First-principles data

compound & symmetry & method & remark & result \\
\hline
B$_2$BaC$_2$Ni$_2$ & I4/mmm & PBE & - & magnetic moment per atom 0.00 μB/atom \\
BKMgS$_3$ & P2$_1$3 & r²SCAN & - & E$_{form}$ -1.20 eV per atom \\
AuLi$_2$Sn$_2$ & I4$_1$/amd & r²SCAN & - & flat-surface solar absorptance 45 %; localised surface plasmon Q factor (−ε$_1$/ε$_2$) for 633 nm light 0.00; spectral reflectance at 633 nm 35 %; daylight transmittance at a film thickness of 10 nm 45 %; difference in reflectivity between polarization directions at a wavelength of 633 nm 12 points; ratio of the two largest principal plasma energies (smaller/larger) 1 \\
MoO$_4$Sn & I4$_1$/a & r²SCAN & - & E$_{form}$ -1.84 eV per atom \\
FHO$_2$Te & P2$_1$2$_1$2$_1$ & r²SCAN+D4 & - & calculated density 4.61 g/cc \\
NbO$_2$F (niobium dioxide fluoride) & P$\bar{6}$m2 & PBEsol & - & high-frequency relative permittivity 4.23; min ω$_{opt}$(Γ) 38 cm⁻¹; highest zone-centre phonon wavenumber with the longitudinal-optical (LO) correction 952 cm⁻¹; largest principal Born effective charge of Nb 10.17 e; maximum refractive index n over all polarization directions 2.38 \\
IrLuSi & Pnma & r²SCAN & - & current spin polarisation (positive for majority spin) 0.0 %; smallest principal plasma frequency 1.95 eV; plasma frequency maximized over polarization directions 2.85 eV; ρ × λ 31.6 10⁻¹⁶ Ω m²; ρλ along the best axis 24.7 10⁻¹⁶ Ω m²; highest ρλ among the transport axes 44.9 10⁻¹⁶ Ω m² \\
Ba3AsN & P63/mmc & r²SCAN+rVV10 & without LO-TO splitting & top zone-centre optical mode 473 cm⁻¹ \\
hexagonal β-cuprous thiocyanate & - & r²SCAN+rVV10 & - & E$_{form}$ 0.14 eV per atom \\
MgCrMoO4 & Imm2 & HSE06 & - & E$_{form}$ -2.26 eV per atom \\
Cu$_5$Sb$_3$Sn & Imm2 & r²SCAN+rVV10 & - & calculated density 8.23 g/cc; energy above the convex hull of competing phases 78 meV per atom; crystal binding energy relative to isolated atoms 3.54 eV per atom; D(E$_F$) 0.38 per eV per atom \\
H$_3$O$_5$Re & P4$_1$ & r²SCAN+rVV10 & - & V/N 11.1 Å³/atom \\